First-principles data

DFT-r2SCAN gives a (11-20)-oriented slab of Ga1 O2 V1 (slab thickness of about 8 Å, indexed in the ordered cell, Ga atoms nearest the surface replaced with In) (remark: doubtful: the cells may be in different spin or electronic states, so their differences needn't come from the stated change) a workfunction of 3.9 eV.

r²SCAN+SOC predicts that the (010) surface of Ba3Zn4Ge2 (C2/m) (4.4 Å film) has a workfunction of 2.6 eV.